tetragonal Au4Ga3 (space group I4/mmm, #139), on the lattice of Au4Al3; r2SCAN meta-GGA (remark: without LO-TO splitting); maximum zone-center phonon frequency (no LO-TO splitting) 215 cm-1